13-cation-layer unsupported (110) slab of anatase TiO2 (space group I41/amd), bare | r2SCAN+rVV10 (remark: not checked against measurements) | effective coordination number (ECN) in cation layer 1 from the surface, top and bottom averaged 4.0 | effective coordination number (ECN) in cation layer 2 from the surface, top and bottom averaged 5.45 | effective coordination number (ECN) in cation layer 3 from the surface, top and bottom averaged 5.9 | effective coordination number (ECN) in cation layer 4 from the surface, top and bottom averaged 5.9 | effective coordination number (ECN) in cation layer 5 from the surface, top and bottom averaged 5.9 | effective coordination number (ECN) in cation layer 6 from the surface, top and bottom averaged 6.0
hydroxylated (0001) surface of α-Al2O3 with a bridging OH density of 15.3 nm⁻², reaction O-H* + B2H6 → O-B2H5* + H2 (first ligand exchange), 1.37 nm² cell | r2SCAN+rVV10 (remark: not checked against measurements) | pre-reaction adsorption energy, negative when bound -0.41 eV | reaction energy from separated reactants to separated products, best site found -0.95 eV